Computed values

| compound | symmetry | theory | result | observed |
|---|---|---|---|---|
| hcp Zn | P63/mmc | LDA | lowest optical phonon frequency at Γ (imaginary shown as negative) 79.56 cm⁻¹ | - |
| HfSiO4 | I-4m2 | LDA | lowest optical phonon frequency at Γ (imaginary shown as negative) 179.0 cm⁻¹; one-third of the trace of the high-frequency dielectric tensor 3.888; directionally averaged long-wavelength refractive index 1.972; birefringence Δn (n$_e$ − n$_o$) 0.038 | HfSiO4 (phase not stated): electronic permittivity = 3.8 |